Calculated properties

## rhombohedral Sr₃Y(BO₃)₃ in R-3, #148, n-type carriers
r²SCAN + spin-orbit coupling results
(S²σ/τ)_max at T = 300 K: 3.0 ×10¹⁰ W/(m K² s)
(S²σ/τ)_max at T = 600 K: 7.8 ×10¹⁰ W/(m K² s)
(S²σ/τ)_max at T = 900 K: 12 ×10¹⁰ W/(m K² s)